Simulation summary

## (1 0 0)-oriented orthorhombic ordered In0.2Ga0.8As0.8Sb0.2 surface (Imm2, No. 44), t_film = 8.3 Å
r2SCAN+D3(BJ) results
electron affinity χ: 3.92 eV

## LiSrAs (Pnma), (010) surface, 9.0 Å film
PBEsol results
electron affinity χ: 2.09 eV